Calculated properties

r2SCAN meta-GGA run on amorphous indium gallium zinc oxide with an atomic ratio of In:Ga:Zn = 4:1:1, In atom (bonded to 5 O; 3.59 Å from the defect) at an O vacancy with one H 2.9 Å away (charge -1; as H on metal; the missing O was bonded to 3 In and 1 Zn; the metals nearest to the vacant site are In at 1.9 Å, In at 2.1 Å, Zn at 2.2 Å, In at 2.2 Å and In at 3.6 Å) (remark: such values missed their lab check, which had only other elements; a learned potential made the glass; it may ionize in a larger cell; metals trap two of the electrons, and in HSE06 such forms are almost never as stable as charge +1) finished: quadrupole coupling constant C_Q of ¹¹⁵In = 90 MHz, electric-field-gradient (EFG) asymmetry η = 0.52
r2SCAN meta-GGA run on amorphous In-Zn oxide (In:Zn = 5:1), In atom (neighbours O at 2.14, 2.15, 2.19, 2.20, 2.25 and 2.32 Å; nearest metal In at 3.27 Å; 2.37 Å from the defect) at interstitial H (charge +1; as a hydroxyl; nearest metals Zn at 2.3 Å, In at 2.4 Å, In at 2.4 Å, In at 2.6 Å and In at 3.7 Å) (remark: such values missed their lab check, which had only other elements; a learned potential made the glass) finished: quadrupole coupling constant C_Q of ¹¹⁵In = 123 MHz, electric-field-gradient (EFG) asymmetry η = 0.56
LAK on r2SCAN geometries run on amorphous In-Ga oxide (In:Ga = 1:5), In atom (bonded to 6 O; 3.43 Å from the defect) at an O vacancy (charge +2; the missing O was bonded to 1 In and 2 Ga; nearest metals Ga at 2.5 Å, In at 2.7 Å, In at 3.4 Å, Ga at 3.6 Å and Ga at 3.7 Å) (remark: such values missed their lab check, which had only other elements; a learned potential made the glass; includes a lasting rearrangement of the glass) finished: quadrupole coupling constant C_Q of ¹¹⁵In = -149 MHz
LAK on r2SCAN geometries run on amorphous indium gallium zinc oxide with an atomic ratio of In:Ga:Zn = 2:1:3, In atom (bonded to 5 O; to 6 O without the defect; 2.18 Å from the defect) at an O vacancy (charge 0; the missing O was bonded to 3 In and 1 Zn; nearest metals In at 2.2 Å, In at 2.3 Å, Zn at 2.4 Å, Zn at 3.2 Å and Zn at 3.2 Å) (remark: such values missed their lab check, which had only other elements; a learned potential made the glass; it may ionize in a larger cell; includes a lasting rearrangement of the glass) finished: quadrupole coupling constant C_Q of ¹¹⁵In = 182 MHz
LAK on r2SCAN geometries run on amorphous indium gallium zinc oxide with an atomic ratio of In:Ga:Zn = 3:2:1, In atom (bonded to 6 O at 2.10 to 2.34 Å), defect-free, quenched sample 5 (remark: such values missed their lab check, which had only other elements; a learned potential made the glass) finished: quadrupole coupling constant C_Q of ¹¹⁵In = 206 MHz
r2SCAN with semicore states run on non-crystalline In-Zn oxide of metal composition In:Zn = 1:3, In atom (bonded to 5 O at 2.06 to 2.30 Å), defect-free, quenched sample 5 (remark: such values missed their lab check, which had only other elements; a learned potential made the glass) finished: quadrupole coupling constant C_Q of ¹¹⁵In = -272 MHz
LAK on r2SCAN geometries run on amorphous indium gallium zinc oxide with an atomic ratio of In:Ga:Zn = 2:1:2, In atom (bonded to 5 O at 2.11 to 2.26 Å), defect-free, quenched sample 5 (remark: such values missed their lab check, which had only other elements; a learned potential made the glass) finished: quadrupole coupling constant C_Q of ¹¹⁵In = 242 MHz
LAK on r2SCAN geometries run on non-crystalline In-Ga oxide of metal composition In:Ga = 2:1, In atom (with a share of the trapped electrons; neighbours O at 2.07, 2.19, 2.39, 2.43 and 2.49 Å; nearest metal Ga at 2.71 Å; 2.65 Å from the defect) at interstitial H (charge -1; as a hydroxyl; nearest metals Ga at 2.3 Å, Ga at 2.4 Å, In at 2.6 Å, In at 2.8 Å and Ga at 3.0 Å) (remark: such values missed their lab check, which had only other elements; a learned potential made the glass; it may ionize in a larger cell; metals trap two of the electrons, and in HSE06 such forms are almost never as stable as charge +1; includes a lasting rearrangement of the glass) finished: quadrupole coupling constant C_Q of ¹¹⁵In = -417 MHz, electric-field-gradient (EFG) asymmetry η = 0.77